Computed values

compound  case  method  remark  Si interstitial/interstitialcy migration energy, [-101] direction [eV]  Si interstitial/interstitialcy migration energy, [1-21] direction [eV]
Si transport along the coincidence interface of Rh(111) with SiO2(0001) (α-quartz, O-terminated)  near-coincidence 13:4 cell, rotated through 13.9°, SiO2 layer under -1.5% and -1.5% in-plane strain  RPBE  the same calculation in r2SCAN missed its lab check; an idealized interface; metastable, as the host can rebuild around the defect; may depend on the cell's width  1.45  1.45